{"formula": "As2 Cd1 Cu5 S6 Se2", "sg": "P1, No. 1", "case": "close pair", "xc": "DFT (PBEsol)", "near-Fermi-level density of states (DOS, window half-width ≈ 0.4 eV) [states/eV per atom]": 0.339}
{"formula": "In1 Pt2 Y1", "sg": "P21/m, No. 11", "xc": "DFT (PBEsol)", "E_form [eV atom⁻¹]": -0.9}